First-principles data

r²SCAN on r²SCAN+rVV10 geometries gives a surface Co atom (bonded to 9 Co, and to C of the adsorbate; 0.1 Å above the adsorbate-free surface's top heavy atom; one of 3 alike) beside the adsorbed product of the step NMe2* → NMe* + CH3* (earlier: NMe2 is adsorbed alone) on bare Co(0001) surface (θ = 1.19 nm⁻²) (remark: the product may have lower forms) a ground-state Bader charge of Co of 0.11 e, a final-state Bader charge of Co, including the core-hole charge of -0.01 e, a local spin moment m<sub>s</sub>(Co) in the ground state of 1.83 Bohr magnetons and a local spin moment m<sub>s</sub>(Co) with the core hole present of 0.50 Bohr magnetons.